Calculations on the zircon-type LuVO₄ (1 0 0) surface (space group I4₁/amd, No. 141) with band alignment (HSE06, as a correction to r2SCAN) yield an electron barrier height Φe from cubic SiC calculated with HSE06 of 0.10 eV, a HSE06 hole injection barrier from cubic SiC of 2.26 eV and a lower of the HSE06 electron and hole injection barriers from cubic SiC at the lowest-energy surface of 0.10 eV.

Calculations on the Ga₄TiO₈ (2 0 1̄) surface (space group C2/m, No. 12) with band alignment (HSE06, as a correction to r2SCAN) yield an electron barrier height Φe from cubic SiC calculated with HSE06 of -1.25 eV, a HSE06 hole injection barrier from cubic SiC of 3.29 eV and a lower of the HSE06 electron and hole injection barriers from cubic SiC at the lowest-energy surface of -1.25 eV.

Calculations on the NdHfSbO₆ (112̄2) surface (space group P312, No. 149) with band alignment (HSE06, as a correction to r2SCAN) (remark: about 1.9 eV more on a face of like energy; 4f levels left out) yield an electron barrier height Φe from cubic SiC calculated with HSE06 of 1.85 eV.